cubic MgTiRuIr in F-43m by r2SCAN → ε′(633 nm) 7.0, imaginary permittivity ε″ at 633 nm 21
tetragonal ScV2Al4 in I4/mmm by r2SCAN → ε′(633 nm) 8.1, imaginary permittivity ε″ at 633 nm 23
orthorhombic Y5Bi4Te in Immm by r²SCAN+rVV10 → ε′(633 nm) 12, imaginary permittivity ε″ at 633 nm 11
FePd8 in I4/mmm by r2SCAN → ε′(633 nm) -18, imaginary permittivity ε″ at 633 nm 23
tetragonal LaAu3In4 in P4/mmm by r2SCAN → ε′(633 nm) -4.8, imaginary permittivity ε″ at 633 nm 23
trigonal HfNbTe4 in P-3m1 by r²SCAN+rVV10 → ε′(633 nm) 0.59, imaginary permittivity ε″ at 633 nm 7.1
Au2Al2Sn in P63/mmc by r2SCAN → ε′(633 nm) -5.2, imaginary permittivity ε″ at 633 nm 30
ScAg2Au in Pmmn by r2SCAN → ε′(633 nm) -0.02, imaginary permittivity ε″ at 633 nm 17
tetragonal MgRh2Si2 in I4/mmm by r2SCAN → ε′(633 nm) 4.4, imaginary permittivity ε″ at 633 nm 21
cubic Rb4NaZn3F12 in Im-3m by r2SCAN → ε′(633 nm) 1.9, imaginary permittivity ε″ at 633 nm 0.13
orthorhombic Cs2Bi3 in Fmmm by r²SCAN+rVV10 → ε′(633 nm) 2.9, imaginary permittivity ε″ at 633 nm 6.3
cubic Ni4InSb12 in Im-3 by r2SCAN → ε′(633 nm) 2.9, imaginary permittivity ε″ at 633 nm 28